| compound | case | method | remark | result |
|---|---|---|---|---|
| Ru(0001), with a quarter layer of O in hcp hollows (2×2) | surface Ru atom (bonded to 9 Ru, and to F of the adsorbate; 1.2 Å below the adsorbate-free surface's top heavy atom; one of 2 alike) beside intact adsorbed HfF4, coverage 0.99 per nm² | PBEsol ΔSCF on r2SCAN+rVV10 geometries | its lab check passed, but had no case like this | Ru 3d5/2 BE (vs. E_F, one-point calibration to experiment) 279.70 eV; Ru 3d5/2 relative binding energy (substrate line set to zero) -0.30 eV |
| clean Ir(111) | Ru atom (in C14H17Ru; bonded to 10 C) of the adsorbed product of the step Ru(EtCp)2 → C14H17Ru* + H* (Ru(EtCp)2 dissociates at a C-H bond of an ethyl's CH3), surface coverage 0.98 nm⁻² | r2SCAN ΔSCF on r2SCAN+rVV10 geometries | its lab check passed, but had no case like this; its calibration, in a metal, may not carry over; the product may have lower forms; a charge-transfer final state, so the main line may lie higher; less sure for a transition metal in a compound | Ru 3d5/2 BE (vs. E_F, one-point calibration to experiment) 280.17 eV |
| bare RuAl (110) substrate | surface Ru atom (bonded to H, 6 Al and 4 Ru, and to Al of the adsorbate; 0.1 Å above the adsorbate-free surface's top heavy atom; one of 2 alike) beside intact adsorbed AlH3(NMe3), surface coverage 1.00 nm⁻² | PBEsol ΔSCF on r2SCAN+rVV10 geometries | its lab check passed, but had no case like this; partly dissociated, with a bond stretched by over 18%; its calibration, in a metal, may not carry over | Ru 3d5/2 BE (vs. E_F, one-point calibration to experiment) 278.94 eV |
| bare Pt(111) | Ru atom (in C10H9Ru; bonded to 10 C, and to Pt of the surface) of the adsorbed product of the step RuCp2 → C10H9Ru* + H* (RuCp2 dissociates at a C-H bond of a ring), coverage 0.94 per nm² | PBEsol ΔSCF on r2SCAN+rVV10 geometries | its lab check passed, but had no case like this; the program warned about the relaxation's electronic state; its calibration, in a metal, may not carry over; the product may have lower forms; less sure for a transition metal in a compound | Ru 3d5/2 BE (vs. E_F, one-point calibration to experiment) 280.34 eV |
| bare amorphous InGaZnO4 | Ru atom (bonded to 4 O, and to 2 O of the surface) of intact adsorbed RuO4, coverage 0.86 per nm² | PBEsol ΔSCF on r2SCAN+rVV10 geometries | its lab check passed, but had no case like this; one small patch, and a learned potential made the glass; its calibration, in a metal, may not carry over; less sure, as electrons probably drifted into a level that the hole pulls down; functionals disagree widely; less sure for a transition metal in a compound | Ru 3d5/2 XPS peak position on a binding-energy scale zeroed at the adsorbate-free surface's vacuum level and calibrated with one measured line 292.13 eV |
| pristine C54 TiSi2(001) | Ru atom (bonded to 6 C, and to 2 Si and 2 Ti of the surface) of intact adsorbed RuCp2, surface coverage 0.64 nm⁻² | r2SCAN ΔSCF on r2SCAN+rVV10 geometries | its lab check passed, but had no case like this; the thin slab distorts; the surface is metastable, as it has a lower form; partly dissociated, with a bond stretched by over 18%; its calibration, in a metal, may not carry over; less sure for a transition metal in a compound | Ru 3d5/2 BE (vs. E_F, one-point calibration to experiment) 280.13 eV |
| (110) surface of molybdenum with a 2×1 superstructure of oxygen in threefold hollows at half-monolayer coverage | Ru atom (in C6H8Ru; bonded to 4 C, and to O and 3 Mo of the surface) of reacted (benzene)(1,3-cyclohexadiene)ruthenium (split into C6H8Ru (on Mo and O) and C6H6 (with no bond to the surface)), surface coverage 0.89 nm⁻² | RPBE ΔSCF on r2SCAN+rVV10 geometries | its lab check passed, but had no case like this; its calibration, in a metal, may not carry over; other products may be lower; less sure for a transition metal in a compound | Ru 3d5/2 BE (vs. E_F, one-point calibration to experiment) 279.62 eV |